Computed values

1. rhombohedral Cs3LiNp3Se8 in R-3m: r2SCAN+rVV10 formation enthalpy -1.57 eV per atom
2. orthorhombic FeGdKO3 in Cmcm: r2SCAN+U electron effective mass along a 0.45 m0, me*[010] 0.59 m0, electron effective mass along c 1.2 m0
3. BaCuAgSn2 in I-4m2: r²SCAN imaginary part of the interband dielectric function at 3 eV 10, imaginary part of the interband dielectric function at 5 eV 5.8
4. rhombohedral Ga7S10 in R32: r²SCAN gallium 4s occupation number per atom 1.0, centroid of the occupied Ga 4s PDOS (E_VBM = 0) -7.37 eV, gallium 4p occupation number per atom 1.7, sulfur 3p occupation number per atom 4.5, centroid of the occupied S 3p PDOS (E_VBM = 0) -2.69 eV
5. cubic BiCl6LiRb2 in Fm-3m: r2SCAN+rVV10 avg. Bader charge (Rb) 0.89 e, avg. Bader charge (Li) 0.91 e, avg. Bader charge (Bi) 1.76 e, avg. Bader charge (Cl) -0.74 e
6. tetragonal Ca2SrZn3 in P4/mmm: r²SCAN spectral extent of optical hyperbolicity 0.00 eV, interband ε2 averaged over 800–2500 nm 18
7. RaThN2 in P63/mmc: r²SCAN ⟨V_Bader⟩(Ra) 27.8 Å³, ⟨V_Bader⟩(Th) 19.7 Å³, ⟨V_Bader⟩(N) 17.2 Å³
8. ScRhGa2 in Cmcm: r²SCAN formation enthalpy -0.81 eV per atom
9. tetragonal LaNiPdSbSn in P4/nmm, 119Sn Mössbauer spectrum: r²SCAN Sn isomer shift relative to CaSnO3 or SnO2 1.72 mm/s, quadrupole splitting ΔEQ of Sn 1.08 mm/s, Vzz at the Sn nucleus -13.0 ×10²¹ V/m², Sn-site field-gradient asymmetry parameter 0.00
10. monoclinic AgNpO6Pd in C2/c: HSE06 computed Eg (direct) 1.38 eV
11. Ir2MnGa in P4/mmm, 193Ir Mössbauer spectrum: r²SCAN chemical isomer shift of Ir relative to iridium metal -0.63 mm/s
12. monoclinic Ba5Ga2Zn5 in C2/m: r²SCAN Vzz at the Ga nucleus -4.53 ×10²¹ V/m², Ga-site field-gradient asymmetry parameter 0.46, absolute value of the nuclear quadrupole coupling constant of gallium 18.7 MHz, max. NQR freq. (Ga) 9.69 MHz
13. protoamphibole F2Mg7O22Si8: r2SCAN shifted to the HSE06 gap zero-frequency electronic refractive index 1.56, ε∞ 2.43, optical constant n at 589 nm 1.57, Δn(λ → ∞) 0.003, double refraction for 589 nm light 0.003, constringence 85 [measured: F2Mg7O22Si8 (cummingtonite, monoclinic): refractive index = 1.59 (at 589 nm, middle principal value)]
14. tetragonal CrFeNi in I4mm: r²SCAN 450 nm reflectance 55 %, 550 nm reflectance 59 %, 633 nm reflectance 61 %, 650 nm reflectance 62 %
15. monoclinic Fe3O13P3Pb in P21/m: r2SCAN+U electron DOS effective mass 5.3 m0, effective conduction band density of states (300 K) 3.1e+20 cm⁻³, splitting between the lowest CB and the next like-spin CB 0.00 eV, opposite-spin CB edge relative to the overall CB minimum 0.63 eV, effective mass (holes) 2.8 m0, hole density-of-states effective mass 3.2 m0
16. triclinic HgC12N6H8Br2 in P-1: r²SCAN r2SCAN band gap without spin-orbit coupling 1.36 eV
17. tetragonal In3Sc12Sn in P4/mmm: r²SCAN ⟨V_Bader⟩(Sc) 16.9 Å³, ⟨V_Bader⟩(In) 40.3 Å³, ⟨V_Bader⟩(Sn) 41.0 Å³
18. tetragonal CrMo5W4 in P4/mmm: r²SCAN small-sphere absorption in water over the 400–700 nm range 9.6 μm²/μm³, small-sphere absorption in water over the 700–1350 nm range 4.6 μm²/μm³
19. rhombohedral Br7In4 in R-3m: r2SCAN+rVV10 shifted to the HSE06 gap ordinary-ray index of refraction at a wavelength of 589 nm 2.17, nc(589 nm) 2.33
20. trigonal FeRh2 in P-3m1: r²SCAN ρ × λ (worst axis) 17.4 ×10⁻¹⁶ Ω m²
21. tetragonal CoPdSi2Y in I-4m2: HSE06 computed E_gap 0.00 eV
22. tetragonal AuHfPd in I4mm: r²SCAN imaginary part of the interband dielectric function at 3 eV 15, imaginary part of the interband dielectric function at 5 eV 16
23. cubic AgF6LiRb2 in Fm-3m: r²SCAN electron DOS effective mass 5.0 m0, effective conduction band density of states (300 K) 2.8e+20 cm⁻³, splitting between the lowest CB and the next like-spin CB 0.09 eV, effective mass (holes) 3.3 m0, hole density-of-states effective mass 4.8 m0, effective density of states at the valence band edge at 300 K 2.6e+20 cm⁻³
24. hexagonal Ge3Pr2Zn6 in P-62m: r²SCAN formation enthalpy -0.48 eV per atom